DFT results

- Ti4GaAl in C2/m, monoclinic: DFT (r2SCAN) unscreened free-electron (Drude) plasma energy 3.16 eV, minimum unscreened plasma energy over polarizations 2.27 eV, energy of the lowest plasmon mode 16.76 eV, solar absorptance of an opaque sample 42 %, visible transmittance T_vis at a film thickness of 10 nm 20 %, hyperbolic spectral bandwidth Δ(ħω) 0.00 eV
- Hf6C4P in Cmcm, orthorhombic: DFT (r2SCAN) unscreened free-electron (Drude) plasma energy 2.74 eV, minimum unscreened plasma energy over polarizations 1.65 eV, energy of the lowest plasmon mode 20.28 eV, solar absorptance of an opaque sample 51 %, visible transmittance T_vis at a film thickness of 10 nm 31 %, hyperbolic spectral bandwidth Δ(ħω) 0.00 eV
- Pd5Cu3 in Cmmm, orthorhombic: DFT (r2SCAN) unscreened free-electron (Drude) plasma energy 5.79 eV, minimum unscreened plasma energy over polarizations 5.58 eV, −ε′/ε″ (633 nm) 0.68, solar absorptance of an opaque sample 30 %, visible transmittance T_vis at a film thickness of 10 nm 26 %, hyperbolic spectral bandwidth Δ(ħω) 0.00 eV
- MgCuZn3 in Cmcm, orthorhombic: DFT (r2SCAN) unscreened free-electron (Drude) plasma energy 6.33 eV, minimum unscreened plasma energy over polarizations 5.12 eV, energy of the lowest plasmon mode 11.90 eV, −ε′/ε″ (633 nm) 1.1, solar absorptance of an opaque sample 20 %, visible transmittance T_vis at a film thickness of 10 nm 17 %
- Sr2Au3Sn4Ge in P-4m2: DFT (r2SCAN) unscreened free-electron (Drude) plasma energy 3.36 eV, minimum unscreened plasma energy over polarizations 2.10 eV, energy of the lowest plasmon mode 11.92 eV, −ε′/ε″ (633 nm) 0.01, solar absorptance of an opaque sample 39 %, visible transmittance T_vis at a film thickness of 10 nm 25 %
- LiPtCd2 in Fm-3m, cubic: DFT (r2SCAN) unscreened free-electron (Drude) plasma energy 7.73 eV, energy of the lowest plasmon mode 11.48 eV, −ε′/ε″ (633 nm) 2.6, solar absorptance of an opaque sample 22 %, visible transmittance T_vis at a film thickness of 10 nm 50 %, interband ε2 averaged over 800–2500 nm 24
- SrNb4O6 in P4/mmm: DFT (r2SCAN) unscreened free-electron (Drude) plasma energy 3.06 eV, minimum unscreened plasma energy over polarizations 0.62 eV, energy of the lowest plasmon mode 13.32 eV, solar absorptance of an opaque sample 55 %, visible transmittance T_vis at a film thickness of 10 nm 40 %, hyperbolic spectral bandwidth Δ(ħω) 0.10 eV
- La5IrIn2 in Pbam: DFT (r2SCAN) unscreened free-electron (Drude) plasma energy 2.04 eV, minimum unscreened plasma energy over polarizations 1.98 eV, energy of the lowest plasmon mode 11.65 eV, −ε′/ε″ (633 nm) 0.17, solar absorptance of an opaque sample 44 %, visible transmittance T_vis at a film thickness of 10 nm 31 %
- MgCu2Zn in Fm-3m, cubic: DFT (r2SCAN) unscreened free-electron (Drude) plasma energy 9.01 eV, energy of the lowest plasmon mode 12.91 eV, −ε′/ε″ (633 nm) 3.0, solar absorptance of an opaque sample 20 %, visible transmittance T_vis at a film thickness of 10 nm 54 %, interband ε2 averaged over 800–2500 nm 8.3
- InTaSe2 in P-6m2, hexagonal: DFT (r2SCAN) unscreened free-electron (Drude) plasma energy 3.61 eV, minimum unscreened plasma energy over polarizations 2.90 eV, energy of the lowest plasmon mode 18.75 eV, solar absorptance of an opaque sample 53 %, visible transmittance T_vis at a film thickness of 10 nm 52 %, hyperbolic spectral bandwidth Δ(ħω) 0.23 eV
- Sr3Pd2Sn3 in Cmcm, orthorhombic: DFT (r2SCAN) unscreened free-electron (Drude) plasma energy 3.10 eV, minimum unscreened plasma energy over polarizations 2.54 eV, energy of the lowest plasmon mode 11.39 eV, solar absorptance of an opaque sample 48 %, visible transmittance T_vis at a film thickness of 10 nm 33 %, hyperbolic spectral bandwidth Δ(ħω) 0.00 eV
- BaCu3 in Pmmn, orthorhombic: DFT (r2SCAN) unscreened free-electron (Drude) plasma energy 4.12 eV, minimum unscreened plasma energy over polarizations 2.25 eV, energy of the lowest plasmon mode 7.09 eV, −ε′/ε″ (633 nm) 0.83, solar absorptance of an opaque sample 38 %, visible transmittance T_vis at a film thickness of 10 nm 42 %